A (001) slab of SrAg₂GeS₄ [I222, No. 23] (thickness t = 11.4 Å) was studied in HSE06, where its mean nearest-neighbor separation equals 2.416 Å, its geometric slab thickness excluding atomic radii equals 10.41 Å and its shortest interatomic distance equals 2.217 Å.
A strontium dopant on a barium site (Sr_Ba) in NaBaNb₂O₆ [P4/mmm, No. 123] (16.7% Sr doping) was studied in HSEsol, where its N(E) within ~0.4 eV of EF equals 0.140 states/eV per atom.
HfPt₉Zn₂ [P4/mmm, No. 123] was studied in r²SCAN+rVV10, where its N(E) within ~0.4 eV of EF equals 0.641 states/eV per atom.
A film, in (100) orientation, of NiAu₂In (thickness ≈ 8 Å, indexed as {110} in the underlying tetragonal cell, Al substituted for the outermost In) was studied in PBEsol (remark: doubtful), where its N(E) within ~0.2 eV of EF equals 0.470 states/eV per atom.
The (110) surface of Nb3Cr [Fm-3m] (4.5 Å film) was studied in PBEsol, where its surface formation energy equals 2.4 J/m^2.
Within SCAN+rVV10, neutral interstitial oxygen (Oᵢ) in RbSnBi [P6₃mc, No. 186] (calculated in a cell of 24 atoms) is found to have a computed HOMO-LUMO gap of 0.000 eV.
When undoped Mg2Si (antifluorite, Fm-3m) is measured, the band gap is 0.77 eV (0 K, indirect). Within DD-r²SCANH, a sulfur dopant on a silicon site (S_Si) in β-dimagnesium silicide (sublattice concentration 1/16) is found to have a computed width of the largest electronic gap close to EF of 0.351 eV, a cell spin magnetic moment of 0.000 μ_B and a maximum local spin moment of 0.000 μ_B.
Within r2SCAN, neutral antisite platinum on the bromine sublattice (Pt_Br) in Cs₂PtCl₂Br₂ [Pmm2, No. 25] (calculated in a cell of 28 atoms) is found to have a cell spin magnetic moment of 1 μ_B and a maximum local spin moment of 0.615 μ_B.
Within BEEF-vdW, a cadmium dopant on a zinc site (Cd_Zn) in BaZn₃P₃ [Pm3̄n, No. 223] (sublattice concentration 1/12) is found to have a N(E) within ~0.4 eV of EF of 0.190 states/eV per atom.
Within r2SCAN, a silver dopant on a palladium site (Ag_Pd) (next to 2 Mg, 4 Mn and 6 Pd) in MgMn₂Pd₅ [C2/m, No. 12] (sublattice concentration 1/20) is found to have an a of 5.744 Å, a unit cell dimension b of 5.744 Å, a unit-cell edge length c of 7.871 Å, a mean dopant-site bond length (CN = 12) of 2.806 Å and a change in cell volume per atom of 0.530 %.
A (112̄0) slab of CsHgInCl₆ [P312, No. 149] (thickness t = 6.8 Å) was studied in HSE06, where its conduction band minimum below the vacuum level equals 3.7 eV.
Nb substituting for V in VPt3 [Pm-3m] (1 in 8) was studied in TM (remark: doubtful: it includes the strain energy of another functional's geometry), where its ΔE_sub equals -0.6 eV.
Neutral antisite nickel on the tin sublattice (Ni_Sn) (9-fold site) in Ca₂NiSn₂ [C2/m, No. 12] (calculated in a cell of 30 atoms) was studied in optB86b-vdW, where its N(E) within ~0.4 eV of EF equals 0.586 states/eV per atom.
A neutral Al vacancy (site 2 of 2) in UNi2Al3 [Cmmm] (36-atom cell, from the pure elements) was studied in r2SCAN, where its defect formation energy equals 2.5 eV.
Within PBEsol, PbTe2 [Pa-3] is found to have an E_f of -0.2 eV per atom.
A neutral W-on-Mo antisite (next to 8 Mo) in WMo3 [P4/mmm] (32-atom cell, Mo-rich) was studied in SevenNet-l3i5 (machine-learned potential), where its defect formation energy equals 0.1 eV.